Simulation summary

DFT (r2SCAN) run on Li₂BeCl₄ [Pnma] finished: high-frequency dielectric constant = 2.73, ε_ion = 4.87, n = 1.65, birefringence Δn = 0.020, electronic zero-frequency reflectivity R(0) = 0.061, clamped-ion polarisability = 11.5 Å³ per formula unit
hybrid DFT (HSE06) run on CaLa₂Cu₂O₆ [I4/mmm] finished: high-frequency dielectric constant = 4.83, n = 2.20, birefringence Δn = 0.130, electronic zero-frequency reflectivity R(0) = 0.140, clamped-ion polarisability = 18.8 Å³ per formula unit
hybrid DFT (HSE06) run on CaVO₃ [P1̄] finished: high-frequency dielectric constant = 5.83, n = 2.42, birefringence Δn = 0.146, electronic zero-frequency reflectivity R(0) = 0.172, clamped-ion polarisability = 7.94 Å³ per formula unit
r²SCAN and HSE06 run on Ba2Cu(BO3)2 [C2/m] finished: high-frequency dielectric constant = 3.22, ε_ion = 5.80, n = 1.79, birefringence Δn = 0.136, electronic zero-frequency reflectivity R(0) = 0.081, clamped-ion polarisability = 15.2 Å³ per formula unit
hybrid DFT (HSE06) run on K₂GeF₆ [P3̄m1] finished: high-frequency dielectric constant = 1.99, n = 1.41, birefringence Δn = 0.011, electronic zero-frequency reflectivity R(0) = 0.029, clamped-ion polarisability = 7.44 Å³ per formula unit [experiment: refractive index = 1.381 (at 589 nm, least principal value)]
DFT (r2SCAN) run on Na3AsS3 [P213] finished: high-frequency dielectric constant = 4.15, ε_ion = 5.75, n = 2.04, birefringence Δn = 0.000, electronic zero-frequency reflectivity R(0) = 0.117, clamped-ion polarisability = 19.0 Å³ per formula unit
hybrid DFT (HSE06) run on VOF₂ [P1] finished: high-frequency dielectric constant = 3.35, n = 1.83, birefringence Δn = 0.230, electronic zero-frequency reflectivity R(0) = 0.086, clamped-ion polarisability = 5.23 Å³ per formula unit
DFT (r2SCAN) run on GaVO₄ [C2/m] finished: high-frequency dielectric constant = 5.09, ε_ion = 31.8, n = 2.26, birefringence Δn = 0.359, electronic zero-frequency reflectivity R(0) = 0.149, clamped-ion polarisability = 9.35 Å³ per formula unit
hybrid DFT (HSE06) run on Sr₃WO₆ [Cc] finished: high-frequency dielectric constant = 3.77, n = 1.94, birefringence Δn = 0.014, electronic zero-frequency reflectivity R(0) = 0.102, clamped-ion polarisability = 16.4 Å³ per formula unit
hybrid DFT (HSE06) run on Ca2P2O7·2H2O [P-1] finished: high-frequency dielectric constant = 2.43, n = 1.56, birefringence Δn = 0.027, electronic zero-frequency reflectivity R(0) = 0.048, clamped-ion polarisability = 14.4 Å³ per formula unit
hybrid DFT (HSE06) run on SrMgCo(PO4)2 [P-1] finished: high-frequency dielectric constant = 2.81, n = 1.68, birefringence Δn = 0.035, electronic zero-frequency reflectivity R(0) = 0.064, clamped-ion polarisability = 13.8 Å³ per formula unit
r²SCAN and r²SCAN+rVV10 run on MgHg₄S₅ [I4̄m2] finished: high-frequency dielectric constant = 8.32, ε_ion = 8.74, n = 2.88, birefringence Δn = 0.177, electronic zero-frequency reflectivity R(0) = 0.235, clamped-ion polarisability = 42.2 Å³ per formula unit
r²SCAN+U+rVV10 and HSE06 run on KFeCl4 [Pnna] finished: high-frequency dielectric constant = 2.75, ε_ion = 1.93, n = 1.66, birefringence Δn = 0.036, electronic zero-frequency reflectivity R(0) = 0.061, clamped-ion polarisability = 14.7 Å³ per formula unit
hybrid DFT (HSE06) run on AgCoS2 [R-3m] finished: high-frequency dielectric constant = 9.51, n = 3.08, birefringence Δn = 0.189, electronic zero-frequency reflectivity R(0) = 0.260, clamped-ion polarisability = 12.1 Å³ per formula unit
hybrid DFT (HSE06) run on Ho₃CuSiS₇ [P6₃] finished: high-frequency dielectric constant = 6.53, n = 2.56, birefringence Δn = 0.046, electronic zero-frequency reflectivity R(0) = 0.191, clamped-ion polarisability = 36.7 Å³ per formula unit
DFT (r2SCAN) run on Cu2InAlS4 [I-42m] finished: high-frequency dielectric constant = 6.86, ε_ion = 2.59, n = 2.62, birefringence Δn = 0.033, electronic zero-frequency reflectivity R(0) = 0.200, clamped-ion polarisability = 24.9 Å³ per formula unit